First-principles data

a single Nb adatom on Cu(110) / PBEsol (remark: the same calculation in r2SCAN+rVV10 missed its lab check on barriers; the adatom is metastable, as it's lower once it enters or rearranges the surface; functionals disagree on its spin) / ΔE_hop, easy direction: 0.128 eV / hopping diffusion barrier E_hop along the next-easiest direction after the easiest: 2.064 eV / exchange-mechanism migration barrier of the adatom at the surface: 0.128 eV
isolated Co adatom on Ru(0001) with 25% Pb in the top layer / r2SCAN+rVV10 (remark: not checked against measurements; the adatom is metastable, as it's lower once it enters or rearranges the surface; the slab's magnetism may be an artefact; the added element's arrangement is assumed) / ΔE_hop, easy direction: 0.733 eV / exchange-mechanism migration barrier of the adatom at the surface: 1.070 eV